Computed values

[DFT-r2SCAN] Li10Au3Zn4GaAl2As10 [C222], (0 5 1) slab: ionization potential (IP) = 4.18 eV
[DFT-r2SCAN] Pt6Si5 [P2_1/m], (1 1 5) slab: work function Φ = 5.02 eV
[DFT-r2SCAN] LaMg4Pd [Pmma]: defect-free London length λ_L calculated with r2SCAN, including the spin-orbit correction if any = 73 nm, r2SCAN superconducting coherence length in the clean limit, including any spin-orbit correction = 577 nm, λ × mean-squared phonon energy from r2SCAN (SOC correction included, if any) = 117 meV², ω_log (r2SCAN, with any SOC correction) = 11.4 meV, clean-limit depairing current density = 3 MA/cm²
[DFT-r2SCAN] NaPtRhO4 [Imma], (110) surface (remark: may be polar): γ_surf = 1.43 J m-2
[DFT-r2SCAN] CoN [F-43m]: modulus of elasticity in shear = 55 GPa, E-modulus = 151 GPa
[DFT-r2SCAN] MnFeNi2B3 [Pnma], (1 1 1) slab: γ_surf = 2.66 J m-2
[r2SCAN+rVV10] CsMo2O6 [R3m]: density ρ = 5.11 g/cm3, energy relative to the most stable decomposition products = 8 meV atom⁻¹, cohesive energy = 5.55 eV/atom
[G0W0 from r2SCAN] Th3GeO8 [P4/nbm], start: r²SCAN, carriers: holes (remark: or more): G0W0 hole effective mass along the heaviest direction = 50 m_e
[DFT-r2SCAN] ScZr3Ru4 [Im-3m], (1 0 0) slab: work function Φ = 3.69 eV
[DFT-r2SCAN] TiSnO4 [Cmm2]: static k value = 28.6
[DFT-HSE06] TlBa2NbO6 [Fm-3m]: magnetic moment per atom = 0.00 μ_B/atom
[DFT-r2SCAN] NaCaTa2O6 [Pmn21]: density ρ = 7.22 g/cm3, energy relative to the most stable decomposition products = 25 meV atom⁻¹, cohesive energy = 6.64 eV/atom, DOS at the Fermi level = 0.20 per eV per atom